Calculated properties

formula  symmetry  case  method  remark  result
AgMgGaSe₃  #8  silver on the magnesium site (Ag_{Mg})  r2SCAN+rVV10 with HSE06 band edges  -  no. of unpaired e⁻ (charge 0) 1; no. of unpaired e⁻ (charge -1) 0.00
zircon-type ScPO₄  -  substitutional manganese impurity at the scandium site (Mn_{Sc})  r2SCAN with HSE06 band edges  -  no. of unpaired e⁻ (charge +1) 3; no. of unpaired e⁻ (charge 0) 4; no. of unpaired e⁻ (charge -1) 5
TlAlSiO4  Pnma  Eu on Tl's site  r2SCAN with HSE06 band edges  further charges may be stable  no. of unpaired e⁻ (charge +2) 6; no. of unpaired e⁻ (charge +1) 7
stannite Cu₂CdGeSe₄  -  germanium vacancy (V_{Ge})  r2SCAN with HSE06 band edges  -  no. of unpaired e⁻ (charge -2) 2
KTlO₂  #166  potassium on the thallium site (K_{Tl})  r2SCAN with HSE06 band edges  further charges may be stable  no. of unpaired e⁻ (charge -1) 1; no. of unpaired e⁻ (charge -2) 0.00
chalcopyrite MgGeAs₂  -  magnesium on the germanium site (Mg_{Ge})  r2SCAN with HSE06 band edges  further charges may be stable  no. of unpaired e⁻ (charge -1) 1; no. of unpaired e⁻ (charge -2) 0.00
2H β-GaSe  -  substitutional fluorine impurity at the selenium site (F_{Se})  r2SCAN+rVV10 with HSE06 band edges  -  no. of unpaired e⁻ (charge +1) 0.00; no. of unpaired e⁻ (charge 0) 1; no. of unpaired e⁻ (charge -1) 0.00
double perovskite Sr₂ScTaO₆  #14  substitutional nitrogen impurity at the oxygen site (N_{O}), on the 4e position, fractional coordinates 0.32, 0.23, 0.03  r2SCAN with HSE06 band edges  further charges may be stable  no. of unpaired e⁻ (charge +3) 2; no. of unpaired e⁻ (charge +2) 1; no. of unpaired e⁻ (charge 0) 1; no. of unpaired e⁻ (charge -1) 0.00
CsNa8B21O36  I-4  Be on B's site, site 2c at 0 0.5 0.25  r2SCAN with HSE06 band edges  further charges may be stable  no. of unpaired e⁻ (charge 0) 1; no. of unpaired e⁻ (charge -1) 0.00
GeSiS₄  #82  substitutional aluminum impurity at the silicon site (Al_{Si})  r2SCAN with HSE06 band edges  further charges may be stable  no. of unpaired e⁻ (charge +1) 0.00; no. of unpaired e⁻ (charge 0) 1; no. of unpaired e⁻ (charge -1) 0.00
B₂AsP  #115  phosphorus on the boron site (P_{B})  r2SCAN with HSE06 band edges  -  no. of unpaired e⁻ (charge +2) 0.00; no. of unpaired e⁻ (charge +1) 1; no. of unpaired e⁻ (charge 0) 0.00
BaAs₂O₆  #15  arsenic vacancy (V_{As}), on the 4e position, fractional coordinates 0, 0.69, 0.25  r2SCAN with HSE06 band edges  -  no. of unpaired e⁻ (charge +1) 0.00; no. of unpaired e⁻ (charge 0) 1; no. of unpaired e⁻ (charge -1) 2; no. of unpaired e⁻ (charge -2) 1; no. of unpaired e⁻ (charge -3) 0.00; no. of unpaired e⁻ (charge -4) 1
Bi6ZnO7(PO4)2  C2  interstitial Bi  r2SCAN with HSE06 band edges  further charges may be stable  no. of unpaired e⁻ (charge +3) 0.00; no. of unpaired e⁻ (charge +2) 1; no. of unpaired e⁻ (charge +1) 0.00
epsilon-Bi₂O₃  -  substitutional nitrogen impurity at the oxygen site (N_{O}), on the 8e position, fractional coordinates 0.13, 0.06, 0.83  r2SCAN with HSE06 band edges  -  no. of unpaired e⁻ (charge +3) 2; no. of unpaired e⁻ (charge +2) 1; no. of unpaired e⁻ (charge +1) 0.00; no. of unpaired e⁻ (charge -1) 0.00
AlSiSe₃  #162  substitutional nitrogen impurity at the selenium site (N_{Se})  r2SCAN+rVV10 with HSE06 band edges  -  no. of unpaired e⁻ (charge +1) 0.00; no. of unpaired e⁻ (charge 0) 1; no. of unpaired e⁻ (charge -1) 0.00
ZnBr₂  #142  native bromine interstitial (Brᵢ)  r2SCAN+rVV10 with HSE06 band edges  -  no. of unpaired e⁻ (charge +1) 0.00; no. of unpaired e⁻ (charge 0) 1; no. of unpaired e⁻ (charge -1) 0.00